{"formula": "ordered FeTe0.5Se0.5S", "sg": "Pm", "case": "+3% equibiaxial strain in (100)", "xc": "MS2", "calculated smallest direct gap [eV]": 0.403}
{"formula": "NaO9Rb2Ta3", "sg": "P-3m1", "xc": "DFT-r2SCAN", "calculated smallest direct gap [eV]": 2.765}